Formula; Symmetry; Functional; Cell volume per atom [Å^3/atom]
BaCd2Bi2; P-3m1; r2SCAN+rVV10; 34.1
Pb2TeSe; R-3m; r2SCAN+rVV10; 31.4
YSc3Ge2C; P4/mmm; r2SCAN meta-GGA; 19.9
Mg2GaN (magnesium gallium nitride); P63/mmc; r2SCAN+rVV10; 15.3